Calculated properties

[r2SCAN+rVV10] hydroxylated (-111) surface of monoclinic HfO2, bearing 2.3 terminal and 2.3 bridging OH groups per square nanometre, reaction O-Hf(OMe)3* + H2O → O-Hf(OH)(OMe)2* + MeOH (co-reactant's ligand exchange; following O-H* + Hf(OMe)4 → O-Hf(OMe)3* + MeOH; the grafted Hf is bonded to two O of the surface), 1.31 nm² surface cell: Bader partial charge of the reacting hafnium atom at the transition state = 2.68 e, Bader partial charge of the reacting hydrogen atom at the transition state = 0.64 e